Calculated properties

Within DD-PBE0 on HSE06 geometries, a native O interstitial neighboring Ti at the Ga position (Oᵢ–Ti_Ga) in monoclinic gallia (charge 0, spin 1/2, on the Ga site with 6 O at a mean 2.00 Å, about C1 symmetry, nucleus: Ga with 5 O at 1.85 to 2.01 Å, 2.01 Å from the atom with the most spin) (remark: this charge is never the stable one; the isotropic part lacks core polarization) is found to have an isotropic ⁶⁹Ga hyperfine coupling a of -101 MHz and an axial ⁶⁹Ga hyperfine coupling b (A∥ = a + 2b) of -2.91 MHz.
Within r2SCAN on HSE06 geometries, P at the N position neighboring Fe at the Ga position (PN–FeGa) in GaN (gallium mononitride) (charge +1, spin 2, about C3v symmetry, nucleus: Ga with 4 N at 1.96 Å, 5.58 Å from the atom with the most spin) (remark: may be spin-contaminated; the isotropic part lacks core polarization; in a test radical the isotropic part was over 25% off the all-electron value) is found to have an isotropic ⁶⁹Ga hyperfine coupling a of -1.60 MHz and an axial ⁶⁹Ga hyperfine coupling b (A∥ = a + 2b) of 0.08 MHz.